Calculated properties

Si3P4 (I-42m), carriers: electrons / a model fitted to full electron-phonon transport (PBEsol, on bands fitted to HSE06's) / optimized power factor S²σ for electron doping (directional mean, model calibrated on full matrix elements): 21 μW/(cm K²)